Computed values

## Sc5Al2Te2 [Cmce]
r²SCAN results
Sc-3d N(E_F) per eV per Sc atom: 1.29
Al-3p N(E_F) per eV per Al atom: 0.21
Te-5s N(E_F) per eV per Te atom: 0.007
Te-5p N(E_F) per eV per Te atom: 0.048

## CsCu3MnSe4 [P21/m]
r²SCAN results
Cu-3d N(E_F) per eV per Cu atom: 0.23
Mn-3d N(E_F) per eV per Mn atom: 0.37
Se-4p N(E_F) per eV per Se atom: 0.41

## monoclinic Rh2Pd4Pt5 [C2/m]
r²SCAN results
Rh-4d N(E_F) per eV per Rh atom: 1.36
Pd-4d N(E_F) per eV per Pd atom: 0.90
Pt-5d N(E_F) per eV per Pt atom: 1.08

## TiNbAl2 [I-4m2]
r²SCAN results
Ti-3d N(E_F) per eV per Ti atom: 1.37
Nb-4d N(E_F) per eV per Nb atom: 0.74
Al-3p N(E_F) per eV per Al atom: 0.21

## triclinic PdGe12Si16P3 [P1]
r²SCAN results
Pd-4d N(E_F) per eV per Pd atom: 0.41
Ge-4s N(E_F) per eV per Ge atom: 0.028
Ge-4p N(E_F) per eV per Ge atom: 0.076
Si-3p N(E_F) per eV per Si atom: 0.091
P-3p N(E_F) per eV per P atom: 0.053

## trigonal Ba3Lu2TcO9 [P-3m1]
r²SCAN results
Ba-5d N(E_F) per eV per Ba atom: 0.029
Lu-5d N(E_F) per eV per Lu atom: 0.028
Lu-4f N(E_F) per eV per Lu atom: 0.010
Tc-4d N(E_F) per eV per Tc atom: 1.06
O-2p N(E_F) per eV per O atom: 0.087

## hexagonal La3Pt2AuIn3 [P-62m]
r²SCAN results
La-5d N(E_F) per eV per La atom: 0.59
La-4f N(E_F) per eV per La atom: 0.085
Pt-5d N(E_F) per eV per Pt atom: 0.15
Au-5d N(E_F) per eV per Au atom: 0.075
In-5s N(E_F) per eV per In atom: 0.029
In-5p N(E_F) per eV per In atom: 0.58

## orthorhombic Zr2IrPt [Pmc21]
r²SCAN results
Zr-4d N(E_F) per eV per Zr atom: 1.01
Ir-5d N(E_F) per eV per Ir atom: 0.30
Pt-5d N(E_F) per eV per Pt atom: 0.16

## triclinic Rh5Pt7 [P-1]
r²SCAN results
Rh-4d N(E_F) per eV per Rh atom: 1.77
Pt-5d N(E_F) per eV per Pt atom: 1.13

## hexagonal Y2WIr3 [P63/mmc]
r²SCAN results
Y-4d N(E_F) per eV per Y atom: 0.57
W-5d N(E_F) per eV per W atom: 1.28
Ir-5d N(E_F) per eV per Ir atom: 0.56

## tetragonal V2Pt9In [P4/mmm]
r²SCAN results
V-3d N(E_F) per eV per V atom: 0.66
Pt-5d N(E_F) per eV per Pt atom: 0.59
In-5s N(E_F) per eV per In atom: 0.017
In-5p N(E_F) per eV per In atom: 0.070

## Sr2Cr2O5N [P4/mmm]
r²SCAN+U results
Sr-4d N(E_F) per eV per Sr atom: 0.046
Cr-3d N(E_F) per eV per Cr atom: 0.69
O-2p N(E_F) per eV per O atom: 0.27
N-2p N(E_F) per eV per N atom: 0.040

## LaRuGa [P4/nmm]
r²SCAN results
La-5d N(E_F) per eV per La atom: 0.49
La-4f N(E_F) per eV per La atom: 0.047
Ru-4d N(E_F) per eV per Ru atom: 0.21
Ga-4s N(E_F) per eV per Ga atom: 0.012
Ga-4p N(E_F) per eV per Ga atom: 0.22

## orthorhombic LaAgAl2Si [Imm2]
r²SCAN results
La-5d N(E_F) per eV per La atom: 0.42
La-4f N(E_F) per eV per La atom: 0.14
Ag-4d N(E_F) per eV per Ag atom: 0.053
Al-3p N(E_F) per eV per Al atom: 0.15
Si-3p N(E_F) per eV per Si atom: 0.17

## monoclinic LaYPd2 [P21/m]
r²SCAN results
La-5d N(E_F) per eV per La atom: 1.00
La-4f N(E_F) per eV per La atom: 0.090
Y-4d N(E_F) per eV per Y atom: 0.77
Pd-4d N(E_F) per eV per Pd atom: 0.11

## TaVSi [P-62m]
r²SCAN results
Ta-5d N(E_F) per eV per Ta atom: 0.24
V-3d N(E_F) per eV per V atom: 0.38
Si-3p N(E_F) per eV per Si atom: 0.071

## tetragonal PuMnRuSi2 [I-4m2]
r²SCAN results
Pu-6d N(E_F) per eV per Pu atom: 0.49
Pu-5f N(E_F) per eV per Pu atom: 1.26
Mn-3d N(E_F) per eV per Mn atom: 0.37
Ru-4d N(E_F) per eV per Ru atom: 0.55
Si-3p N(E_F) per eV per Si atom: 0.17

## tetragonal SrMg2Au4 [I4/mmm]
r²SCAN results
Sr-4d N(E_F) per eV per Sr atom: 0.32
Au-5d N(E_F) per eV per Au atom: 0.031

## tetragonal Ti2Pd9Bi [P4/mmm]
r²SCAN results
Ti-3d N(E_F) per eV per Ti atom: 0.74
Pd-4d N(E_F) per eV per Pd atom: 0.21
Bi-6s N(E_F) per eV per Bi atom: 0.019
Bi-6p N(E_F) per eV per Bi atom: 1.06

## monoclinic Co4MnS8 [C2/m]
r²SCAN results
Co-3d N(E_F) per eV per Co atom: 0.45
Mn-3d N(E_F) per eV per Mn atom: 0.32
S-3p N(E_F) per eV per S atom: 0.32

## tetragonal Co2MnSi [P4/mmm]
r²SCAN results
Co-3d N(E_F) per eV per Co atom: 0.27
Mn-3d N(E_F) per eV per Mn atom: 0.34
Si-3p N(E_F) per eV per Si atom: 0.10

## rhombohedral La4ZnAl3 [R-3m]
r²SCAN results
La-5d N(E_F) per eV per La atom: 0.77
La-4f N(E_F) per eV per La atom: 0.10
Zn-3d N(E_F) per eV per Zn atom: 0.011
Al-3p N(E_F) per eV per Al atom: 0.37

## Mn3Ga4 [C2/m]
r²SCAN results
Mn-3d N(E_F) per eV per Mn atom: 0.54
Ga-4s N(E_F) per eV per Ga atom: 0.032
Ga-4p N(E_F) per eV per Ga atom: 0.24

## Ti3GaC2 MAX phase
r²SCAN results
Ti-3d N(E_F) per eV per Ti atom: 0.46
Ga-4s N(E_F) per eV per Ga atom: 0.025
Ga-4p N(E_F) per eV per Ga atom: 0.16
C-2p N(E_F) per eV per C atom: 0.034